When BeP2 [P21/c] is calculated with SevenNet-l3i5+D3(BJ) (machine-learned potential), the volume is 15.6 Å³/atom.
We ran GW (G0W0@r2SCAN) on C2H10N2OSe3W [P21/c] and found that its calculated smallest direct gap is 3.900 eV.
We ran revTPSS on Au2SnSb [P4/mmm] (uniaxial [110] strain of +1.6%) and found that its density of states within about 0.2 eV of the Fermi level is 0.449 states/eV per atom, its mean Fermi velocity is 11.25 10⁵ m/s, its energy relative to the unstrained cell is 2.943 meV/atom and its uniaxial stress, positive in tension is 2.765 GPa.
When cubic perovskite KNbO3 (pressurized to 12 GPa) is calculated with r²SCAN, the mean electron mass is 0.40 m_e.
We ran SevenNet-l3i5 (machine-learned potential) on SrZrTeO6 [P312] (remark: without LO-TO splitting) and found that its top optical phonon is 665 cm-1.
When K2LiAlH6 [Fm-3m] is calculated with TASK, the mean electron mass is 0.53 m_e.
When LuCo3CuC [P6/mmm] is calculated with MACE-MPA-0 (machine-learned potential), the bulk modulus is 155 GPa.
When Sn3PtSSe7 [Cm] is calculated with rVV10, the lowest optical phonon at the zone centre (negative if imaginary) is 25.72 cm⁻¹.
When Cu3Bi [I4/mmm] is calculated with PET-OMAD-S (machine-learned potential), the energy of formation is 0.24 eV/atom.
We ran rev-vdW-DF2 on InB3P4 [P3m1] and found that its calculated band gap is 0.00 eV.
We ran r²SCAN on Be2Zn3Se3Te2 [Cm] and found that its calculated band gap is 2.22 eV.
When VIrSi [P-62m] is calculated with PBEsol, the density of states within about 0.2 eV of the Fermi level is 0.952 states/eV per atom, the spin polarisation near the Fermi level is 31.32 % and the largest spin moment on one atom is 0.921 μB.
When TaNbN2 [Imm2] (biaxially strained by +1.6% in the (001) plane) is calculated with r²SCAN, the volume is 11.1 Å³/atom.
We ran r²SCAN on Co2InAg3Ru4 [Amm2] (in the Co2InAg3Cu4 lattice) and found that its density of states within about 0.2 eV of the Fermi level is 0.912 states/eV per atom, its spin polarisation near the Fermi level is 1.38 % and its largest spin moment on one atom is 2.124 μB.
When Gd2Pd6In [P-3m1] is calculated with LDA+U, the calculated band gap is 0.00 eV.
When VNi6Ge6 [P6/mmm] (in the HfNi6Ge6 lattice) is calculated with PBEsol, the density of states within about 0.4 eV of the Fermi level is 0.595 states/eV per atom, the spin polarisation near the Fermi level is -7.49 %, the shear modulus (Hill average) is 69.82 GPa, the Young's modulus (Hill average) is 180.8 GPa, the elastic constant C11 is 217.4 GPa and the elastic constant C12 is 98.94 GPa.
We ran HSE06+D3(BJ) on C18H8N4O2 [C2/m] (ε = +2% along [100], all other strain components zero) (remark: doubtful) and found that its mean electron mass is 1.39 m_e.
When Lu6Bi2O [Fm-3m] is calculated with r²SCAN, the density is 11.53 g/cm³, the mean distance to the nearest neighbour is 2.604 Å, the lattice constant a is 9.490 Å and the mean distance from the Bi site to its 12 nearest neighbours is 3.355 Å.
We ran HSE12s on Au2ScAsSe4 [I-4] and found that its calculated band gap is 1.20 eV.
We ran r²SCAN on Al4B3P7 [Imm2] and found that its mean electron mass is 0.36 m_e.
We ran PBEsol on KLiCdS2 [C2/m] and found that its lowest optical phonon at the zone centre (negative if imaginary) is 43.68 cm⁻¹, its mean electronic relative permittivity is 4.297 and its long-wavelength refractive index (mean over directions) is 2.073.
We ran SOGGA on TiTaMn4 [F-43m] and found that its net moment is 0.36 μB/atom.
We ran r²SCAN on Ti5Cu4Al [P4/mmm] (in the Ti5Ru4Al lattice) and found that its density of states within about 0.2 eV of the Fermi level is 0.653 states/eV per atom, its spin polarisation near the Fermi level is -6.32 % and its largest spin moment on one atom is 0.674 μB.
When Fr3HBr2 [P-3m1] is calculated with r2SCAN+SOC, the energy of formation is -1.41 eV/atom.